In2Ga3Sb5 (C2), neutral In-on-Ga antisite (site 1 of 2), 30-atom cell, from the pure elements by PET-MAD-S 1.6 (machine-learned potential) -> defect formation energy 0.04 eV
Ca2Al3As3 (P4mm), neutral Ca vacancy (next to 8 Al and 4 As), 32-atom cell, from the pure elements by PET-OMat-S (machine-learned potential) -> defect formation energy 1.11 eV
TaMoN₂ (P-3m1), neutral tantalum on the molybdenum site (site 1 of 2), pure-element reservoirs, 32-atom supercell by r2SCAN meta-GGA (remark: doubtful: it includes the strain energy of another functional's geometry) -> defect formation energy -1.20 eV
GeSb2SeTe3 (R3m), neutral Ge interstitial, 28-atom cell, from the pure elements by SevenNet-l3i5 (machine-learned potential) (remark: doubtful: it includes the strain energy of another functional's geometry) -> defect formation energy 0.88 eV
TaSiC₂ (P6₃mc), neutral vacancy on the carbon sublattice (next to 3 Si and 1 Ta), pure-element reservoirs, 32-atom supercell by DFT (PBE) -> defect formation energy 1.96 eV
CuPt-ordered InGaAs₂ (R3m), neutral arsenic on the indium site, pure-element reservoirs, 28-atom supercell by SevenNet-l3i5 (machine-learned potential) -> defect formation energy 0.86 eV
WSiC2 (P63mc), neutral W-on-Si antisite, 32-atom cell, from the pure elements by DFT (PBEsol) -> defect formation energy 1.54 eV
CaAgP (P-62m), neutral P vacancy (next to 6 Ag and 3 Ca), 27-atom cell, from the pure elements by BLYP (remark: doubtful: it includes the strain energy of another functional's geometry) -> defect formation energy 1.49 eV